According to r2SCAN, orthorhombic PdTa6V2 (space group Immm, no. 71) has a unit-cell parameter a of 3.294 Å, a unit cell dimension b of 9.472 Å, a cell parameter along the c axis of 9.604 Å, a crystal density of 14.34 g/cm3, an average nearest-neighbor distance of 2.749 Å and a shortest Ta–neighbor distance in the first coordination shell of 2.739 Å.

According to r2SCAN, BaCu3O4 (space group Cmmm) (-2.25% uniaxial strain along [100], other dimensions held) (remark: doubtful: the cells may be in different spin or electronic states, so their differences needn't come from the stated change) has an average nearest-neighbor distance of 2.013 Å, a shortest Cu–neighbor distance in the first coordination shell of 1.896 Å and a distance from copper to the furthest atom in its first coordination sphere of 1.941 Å.

At the PET-OMat-S (machine-learned potential) level, an isolated sheet of BiGeS4Sb shows a heat of formation of -0.23 eV atom⁻¹.

At the PBEsol level, tetragonal Ni2Pt2RhRu3 (space group I4mm, no. 107) shows a DOS within ~0.2 eV of EF of 1.211 states/eV per atom.